crystal  functional  remark  energy of the segregated solute minus that at its most stable site in bulk Cu [eV]
S migration along the Σ5 (210)[001] symmetric tilt grain boundary in fcc Cu  PBEsol  the same calculation in r2SCAN missed its lab check  -1.07